Computed values

## As substituted for Si at the coincidence interface of tetragonal MoSi2(110) and the TiN(001) surface, on the most open Si position, 1 solute per 1.06 nm², 6:12 surface-cell ratio, 1.7° in-plane rotation, TiN under 2.7% and -3.8% strain
r2SCAN results
remark: not checked against measurements; an idealized interface, with no sites tried inside the TiN
segregation energy from substitutional solution in the MoSi2 bulk (negative when the solute is bound): -0.69 eV

## GeS2 in non-crystalline form, reaction Ge-S + HCl → Ge-Cl + H-S of one molecule with one Ge-S bond, one typical scissile bond of 2.21 Å in the bare host, first coordination shell of the Ge to be attacked: 4 S, of the leaving S: 2 Ge subtending 98°
r²SCAN+rVV10 results
remark: a learned potential made the glass
Bader charge on the attacked Ge atom: 1.34 e
atoms-in-molecules (AIM) net charge of the leaving sulfur: -0.70 e

## an α-In2Se3-type monolayer of Ga2S2Se (S-Ga-Se-Ga-S from the bottom), uniform polarization reversal at fixed lattice
r2SCAN results
remark: not checked against measurements
barrier to ferroelectric switching: 58.90 meV per 5-atom cell

## gas-phase oxidative addition Ru(PhEt) + HBr → RuH(PhEt)Br, PhEt: ethylbenzene
ωB97X-D3(BJ) results
Br–H distance in the product (broken bond): 2.82 Å
Br–H Mayer bond order in the product (broken bond): 0.02
Ru–Br internuclear separation for the product's new bond: 2.41 Å
Mayer bond order between the newly bonded Ru and Br atoms in the product: 0.89
Ru–H internuclear separation for the product's new bond: 1.60 Å
Mayer bond order between the newly bonded Ru and H atoms in the product: 0.92

## theta-Al2O3 [C2/m], Ta migration by the interstitial mechanism, path: the lowest for long-range travel along one line, charge +2
DD-r²SCAN results
remark: a rival form or path lies close; the supercell may bias an open shell's anisotropy; not checked against measurements
minimum eigenvalue of ΔPij = Pij(saddle) − ⟨Pij(ground state)⟩, averaged over orientations, P being the elastic dipole tensor (positive for expansion): -5.1 eV
intermediate principal value of the saddle-point elastic dipole tensor relative to the orientation-averaged ground state (positive = expansive): -0.1 eV
largest principal value of the saddle-point elastic dipole tensor relative to the orientationally averaged ground-state dipole tensor (positive for lattice expansion): 4.4 eV

## amorphous Ga-Zn oxide (Ga:Zn = 1:2), Zn atom (bonded to 4 O; 3.81 Å from the defect) at an O vacancy (charge 0; the missing O was bonded to 1 Ga and 3 Zn; nearest metals Zn at 1.4 Å, Ga at 1.7 Å, Zn at 1.9 Å, Zn at 2.4 Å and Zn at 3.4 Å)
r2SCAN results
remark: such values missed their lab check; a learned potential made the glass
⁶⁷Zn quadrupolar coupling constant C_Q: -11.4 MHz
EFG asymmetry parameter η: 0.33

## amorphous indium zinc oxide with an atomic In:Zn ratio of 1:3, Zn atom (bonded to 4 O at 1.87 to 2.09 Å), pristine, quenched model 6
r2SCAN results
remark: such values missed their lab check; a learned potential made the glass
⁶⁷Zn quadrupolar coupling constant C_Q: -22.6 MHz
EFG asymmetry parameter η: 0.35

## Ta [Im-3m, no. 229], cobalt on a tantalum site at a coherent twin boundary (CTB) on (112), with an in-plane translation away from the ideal structure
RPBE on r²SCAN geometries results
remark: not checked against measurements; this method finds another magnetic state
E_seg at the site nearest the fault plane, negative for binding: 0.071 eV
minimum segregation energy among sites near the fault, negative if attractive: 0.022 eV

## amorphous In-Zn oxide (In:Zn = 5:1), In atom (bonded to 6 O at 2.09 to 2.45 Å), defect-free, quenched sample 6
HSE06 on r²SCAN geometries results
remark: such values missed their lab check, which had only other elements; a learned potential made the glass
¹¹⁵In C_Q: 252 MHz

## pristine rutile TiO2(110), etch step NF3(g) → 2 F (each on 1 Ti) + NF (on 1 O), with the surface's Ti-O parted (NF3 breaking its N-F bond), 1.15 nm^2 surface supercell
r²SCAN+rVV10 results
remark: not checked against measurements; sensitive to the slab's thickness
barrier height measured from the adsorbed state: 0.56 eV
saddle-point energy relative to the separated reactants: 0.06 eV
Ea,rev: 3.89 eV
maximum energy climb along the reaction path, from any state to a later one: 0.56 eV

## hydroxylated rutile SnO2(110) (OH_t 4.7 nm⁻², OH_br 4.7 nm⁻²), S atom (in CH3O3S; bonded to 3 O and C; accepting an H bond from O) of the adsorbed product of the step OH* + MeSO3H → O3SMe* + H2O, adsorbate coverage of 0.78 per nm²
r²SCAN+rVV10 results
remark: the product may have lower forms
shortest S–O bond length: 1.44 Å
longest S–O bond: 1.50 Å
S-C bond distance: 1.76 Å
hydrogen-bond distance to the H of the donor O–H group: 2.67 Å
vertical position with respect to the top non-H surface atom prior to adsorption: 1.4 Å

## low quartz (O2Si), hydrogen–germanium complex (H_i–Ge_Si), overall spin moment 1 μB when the defect charge is 0, 0 μB when it is -1
r2SCAN results
remark: it has rearranged away from the named sites; one charge is never the lowest (negative U); such values missed their lab check
emission linewidth at 0 K for electron capture by the 0 charge state: 0.57 eV
emission FWHM at 0 K for hole capture in charge state -1: 0.56 eV

## amorphous indium gallium oxide with an atomic In:Ga ratio of 1:5, O atom (bonded to 3 Ga; 3.35 Å from the defect) at interstitial H (charge +1; as a hydroxyl; nearest metals Ga at 2.3 Å, Ga at 2.5 Å, In at 2.8 Å, Ga at 2.8 Å and In at 3.3 Å)
r2SCAN results
remark: such values missed their lab check; a learned potential made the glass; includes a lasting rearrangement of the glass
C_Q (e²qQ/h) of ¹⁷O: 3.40 MHz
EFG asymmetry parameter η: 0.46

## cubic In2O3, iron interstitial, charge state +3, 5 unpaired electrons
r²SCAN + T-matrix results
remark: not checked against measurements; the defect's scattering is probably a little low; a charged defect's resonance can depend on the cell's size; leaves out scattering by the defect's spin or reorientation
lowest frequency of resonant phonon scattering, identified from phase shifts, sharp or broad: 1.3 THz

## (2×1)-reconstructed Si(100) surface with one Si–OH and one Si–H per dimer, all Si–OH on the same side of the row, N atom (in a molecule with no bond to the surface; bonded to 2 N; accepting an H bond from O) of intact adsorbed benzotriazole, adsorbate coverage of 0.85 per nm²
r²SCAN ΔSCF on r²SCAN+rVV10 geometries results
remark: not checked against measurements; the surface is metastable, as it has a lower form; less sure, as electrons probably drifted into a level that the hole pulls down
core-level N 1s binding-energy shift (relative to N bonded to 2 N in gaseous benzotriazole): -0.31 eV
final-state (screening) part of the N 1s shift (relative to N bonded to 2 N in gaseous benzotriazole): -1.37 eV

## cubic SrTiO3 [Pm-3m], As on O's site
HSE06 results
remark: an unsure finite-size correction; the host's gap is unsure; not checked against measurements
(7+/5+) transition level above the valence band: 0.91 eV
(7+/5+) transition level below the conduction band: 2.42 eV

## W(NtBu)2(NMe2)2 adsorbed on bare AlN(10-10), coverage 0.59 per nm², reacted: split into WC10H24N3 (on Al and N) and C2H6N (on Al), 1 W-N bond opened
ωB97M-V//r²SCAN+rVV10 results
remark: not checked against measurements; other products may be lower
reactive adsorption energy from the gas (negative if exothermic): -5.50 eV

## O interstitial near the amorphous La2O3/amorphous SiO2 interface, within the a-La2O3 film, 4.4 Å away from interface no. 1, (2 La, 1 Si)-coordinated at net charge +2, (2 La, 1 Si)-coordinated at net charge -2
HSE06 results
remark: one site in one model; includes a wider rearrangement of the stack; the defect moves or rebonds away from this site; its depth differs with its charge; this method missed its lab check
U_eff = E(q+1) + E(q−1) − 2E(q) at q = -1: -1.35 eV

## NTi [Fm-3m, no. 225], osmium at the titanium position, chemical-potential range limited by precipitation of the pure elements or by vacancies forming spontaneously, without other compounds as competing phases
PBEsol on r²SCAN geometries results
remark: not checked against measurements
defect formation energy of dissolved Os, Ti-rich chemical potentials, bulk Os reference: 4.78 eV
defect formation energy of dissolved Os, N-rich chemical potentials, bulk Os reference: 2.24 eV

## amorphous In-Ga-Zn oxide (In:Ga:Zn = 5:1:6), O atom (bonded to 1 In and 3 Zn; 3.86 Å from the defect) at an O vacancy with one H 2.7 Å away (charge -1; as H on metal; the missing O was bonded to 1 In and 3 Zn; the metals nearest to the vacant site are Zn at 1.6 Å, Zn at 1.8 Å, In at 2.0 Å, Zn at 2.2 Å and Zn at 3.1 Å)
HSE06 on r²SCAN geometries results
remark: such values missed their lab check; a learned potential made the glass; it may ionize in a larger cell; metals trap two of the electrons, and in HSE06 such forms are almost never as stable as charge +1
C_Q (e²qQ/h) of ¹⁷O: 1.65 MHz

## hydroxylated bixbyite Y2O3(111), with 3.1 bridging OH per nm², C atom (in C2H5S; bonded to 3 H and C) of reacted EtSH (split into C2H5S (on Y) and H (on O)), coverage 0.52 per nm²
HSE06 ΔSCF on r²SCAN+rVV10 geometries results
remark: its lab check passed, but had no case like this; other products may be lower
C 1s BE (vs. E_vac of the adsorbate-free surface, one-point calibration to experiment): 289.14 eV

## AlIr [Pm-3m, no. 221], zinc diffusion by exchange with a vacancy, occupying the Al lattice site, associated with a missing Al atom
optB86b-vdW on r²SCAN geometries results
remark: not checked against measurements; an upper bound; activation energies built on it missed their lab check
3D migration barrier: 2.18 eV
highest transition-state energy among the impurity hops, referenced to the ground-state impurity–vacancy complex: 1.84 eV

## N5Ta4 [I4/m, no. 87], manganese at the tantalum position
r2SCAN results
remark: not checked against measurements
defect formation energy of dissolved Mn, chemical potentials fixed by bulk Mn and bulk Ta: 1.51 eV

## orthorhombic O3PbZr, lithium at the lead position, Wyckoff site 4g, coordinated by 4 O atoms, average bond length 2.50 Å
DD-RSH-CAM results
remark: this method missed its lab check
most positive stable charge: 3 e
lower end of the stable charge-state range: -1 e